crystal & symmetry & case & theory & remark & result \\
\hline
amorphous Ga-Zn oxide (Ga:Zn = 1:5) & - & Ga atom (neighbours O at 1.84, 1.89 and 1.91 Å; nearest metal Ga at 2.76 Å; 1.7 Å from the defect) with the most spin in its sphere at an O vacancy (charge +1; the missing O was bonded to 1 Ga and 3 Zn; nearest metals Ga at 1.7 Å, Zn at 2.0 Å, Zn at 2.6 Å, Zn at 2.8 Å and Ga at 3.2 Å) & HSE06 on r2SCAN geometries & a learned potential made the glass; this form is never the stable one in HSE06 & net s spin on the atom (in its PAW sphere) 0.111 electrons; net p spin on the atom (in its PAW sphere) 0.122 electrons; net d spin on the atom (in its PAW sphere) 0.008 electrons \\
clean Ru(0001) & - & band of the up-and-down vibration of H bonded to three Ru (mixed with the in-plane vibration of H bonded to three Ru; 3 modes per cell) at the reacting site before the step SiH2* → SiH* + H* (earlier: SiH4 dissociates at its bond to H, then the fragment gives H to the face), cell area 1.0 nm² & GGA-PBEsol & such values missed their lab check in r2SCAN+rVV10; one H had left the Si atom beforehand, which the equation doesn't show & harmonic wavenumber (intensity-weighted mean) 1287 cm-1 \\
Na2Si2O5 in the amorphous state & - & reaction Na-O + HF → Na-F + H-O of one molecule with one Na-O bond, at one 2.39 Å bond picked as typical, with the attacked Na bonded to 4 O, and the leaving O to 1 Si and 5 Na at angles of 80°, 81°, 105°, 117° and 155° to the bond, in the product & r2SCAN+rVV10 & a learned potential made the glass; other bonds change too; the molecule falls apart with no barrier & Bader charge of the attacked Na 0.89 e; Bader charge of the leaving O -1.55 e; Bader charge of the molecule's F -0.84 e; Bader charge of the transferred H 0.69 e \\
wurtzite Al0.75Sc0.25N with Si on 6.25% of the cation sites and compensating vacancies on 2.08% of the cation sites & - & (0001) film at +2% biaxial strain, one quasi-random Al32Sc12Si3N48 cell, uniform polarization reversal through the layered hexagonal structure & HSE06 on r2SCAN+rVV10 geometries & - & calculated band gap (at the transition state) 3.05 eV \\
W (tungsten) & Im-3m, no. 229 & [010]-oriented step edge on the (100) face, vicinal model: unreconstructed (301), single-height steps, terrace width = 4.7 Å & GGA-PBEsol & such dipoles came out smaller than the few measured ones & step dipole moment per period (positive if it lowers the work function) 0.020 D \\
aqueous-phase Si–N bond cleavage of Si(OSiH3)3–NHSiH3 (silicon oxynitride cluster) by HF2⁻ in the presence of NH4⁺ & - & associative mechanism, 3 additional explicit waters, preformed etchant complex at 1 mol/L & LC-ωPBE-D3(BJ)/SMD//B3LYP-D4 & this method missed its lab check; the change with temperature is unreliable; ωB97M-V's Si-N barriers are far below those from measured etch rates & log10 of the Eyring rate per bond in s⁻¹ (80 °C, 1 mol/L of preassociated etchant) 3.2 \\
hydroxylated (110) face of rutile SnO2 with 4.7 terminal OH and 4.7 bridging OH per nm² & - & reaction O-H* + ZnMe2 → O-ZnMe* + CH4 (first ligand exchange), 1.29 nm² surface cell & transition-state theory on HSE06-D3(BJ)//r2SCAN+rVV10 & r2SCAN+rVV10 missed its lab check on barriers; sensitive to the slab's thickness & log10 of the rate of crossing the barrier in s⁻¹ (from the gas at 1 Torr, per free site, 100 °C) 3.5; log10 of the rate of crossing the barrier in s⁻¹ (from the gas at 1 Torr, per free site, 200 °C) 3.0; log10 of the rate of crossing the barrier in s⁻¹ (from the gas at 1 Torr, per free site, 300 °C) 2.8; log10 of the rate of crossing the barrier in s⁻¹ (from the gas at 1 Torr, per free site, 400 °C) 2.6; log10 of the rate constant of crossing the barrier in s⁻¹ (from the adsorbed state, 100 °C) 8.5; log10 of the rate constant of crossing the barrier in s⁻¹ (from the adsorbed state, 200 °C) 9.3 \\
the reaction Pt(Cp)* → Pt(cyclo[CCHCHCHCH])* + H* on Pt(111) & - & - & harmonic transition-state theory on optB88-vdW//rev-vdW-DF2 & the same calculation in rev-vdW-DF2 missed its lab check on barriers; the barrier may be too low, as DFT didn't follow the whole path & log10 of the forward rate constant in s⁻¹ (200 °C) 5.3; log10 of the forward rate constant in s⁻¹ (300 °C) 6.4; log10 of the forward rate constant in s⁻¹ (400 °C) 7.2 \\
nitrided SiO2 on the polar faces of 4H-SiC & - & C atom (bonded to 4 Si at 1.79 to 1.86 Å; 2.7 Å from the defect's centre; 1.6 Å into the 4H-SiC from the interface at the Si face (0001) of 4H-SiC) at interstitial H (charge 0; spin moment 1 μB; 1.1 Å into the amorphous SiO2 from the interface at the Si face (0001) of 4H-SiC) in a stack & PBEsol ΔSCF on HSE06 geometries & atoms' shifts narrowly missed their lab check; one small model of the interface & initial-state part of the C 1s shift (relative to the same atom without the defect) 0.63 eV; final-state (screening) part of the C 1s shift (relative to the same atom without the defect) -0.07 eV \\
the reaction MoH2Cp2* → MoHCp2* + H* on Mo(321) precovered with 1.8 (Cp) per nm² & - & 1.67 nm² cell & RPBE//rev-vdW-DF2 & an adsorbate's ring lies on the surface, and has nearly left its metal; an adsorbed state may be short-lived; it may split as it lands & activation barrier from the adsorbed reactant 0.02 eV \\
shorted capacitor of wurtzite Al0.67Sc0.33N (0001) on Pt(111) and under Ti(0001) & - & 8 cation planes thick, ordered alloy with zigzag chains of the rarer cation, fcc Pt and hcp Ti strained to fit the film, single domain, polarized toward the top interface, at the interface that the polarization points away from & r2SCAN+rVV10 & not checked against measurements; an electrode reconstructed; an interface reacted & areal density of contacts from the film's Al to the electrode's Pt 21.7 per nm²; shortest length of contacts from the film's Al to the electrode's Pt 3.00 Å; mean length of contacts from the film's Al to the electrode's Pt 3.04 Å \\
aqueous cleavage of the Ti-N bond of Ti(OH)3-NHTi(OH)3 (a cluster model of the oxidised surface of a nitride of Ti) by HF2⁻ with NH4⁺ & - & 3 additional explicit water molecules, 1 M preassociated etchant, incoming ligand binds to the metal first & ωB97M-V/C-PCM//B3LYP-D4 & this method missed its lab check; rough, as its top isn't a saddle; the metal has fewer neighbors than in many solids, so may react far more easily than its film; the metal may hold too few waters; ωB97M-V's barriers on metals are below measured ones; forms with a further bridge, which can be much lower, were left out & Gibbs energy barrier at 25 °C (largest rise from the reactants or any minimum reached first) 27.1 kJ/mol; log10 of the Eyring rate per bond in s⁻¹ (25 °C, 1 mol/L of preassociated etchant) 8.0 \\
HfO2 (hafnia) & Pca21, no. 29 & Mg substitutional on Hf neighboring a C substitutional on O, charge +1, spin 1/2, on the O site with 3 Hf at a mean 2.10 Å, about C1 symmetry, nucleus: O with 1 C at 1.41 Å, 2 Hf at 2.16 to 2.32 Å and 1 Mg at 2.34 Å, 1.41 Å from the atom with the most spin & HSE06 & the electron may be partly the host's own & isotropic ¹⁷O hyperfine coupling a -12.8 MHz; axial ¹⁷O hyperfine coupling b (A∥ = a + 2b) -14.0 MHz; quadrupole coupling eQVzz/h of ¹⁷O -7.76 MHz; field-gradient asymmetry η 0.56; net spin on the atom (in its Voronoi cell) 0.081 electrons; net s spin on the atom (in its PAW sphere) 0.002 electrons \\
DEZ on clean ZrN(100) & - & associative (non-dissociative) adsorption at 0.73 nm⁻² & rev-vdW-DF2 & - & shortest bond from adsorbate Zn to surface N 2.06 Å \\
surface-fluorinated bixbyite In2O3(111), 3.4 bridging F nm⁻² & - & recoil ejection of F from the surface, PKA: outermost F, 2 F-In bonds to the surface, polar angle 50° from the outward normal, random unblocked azimuth, 1.78 nm² cell, 0 K & r2SCAN+rVV10 on r2SCAN geometries & not checked against measurements & frozen-atom removal energy (to take neutral F far away with every atom frozen) 5.24 eV \\
interstitial-type O defect near the boundary of non-crystalline Al2O3 on non-crystalline SiO2 & - & 5.6 Å deep in a-SiO2 from interface 1, 1 O + 1 Si bonded in charge state +1, 2 Si bonded in charge state -2 & HSE06 & one site in one model; a metastable level; not converged with the cell's size; this method missed its lab check & transition level above valence band of amorphous SiO2 (-1/-2) 3.52 eV; transition level below conduction band of amorphous SiO2 (-1/-2) 3.95 eV \\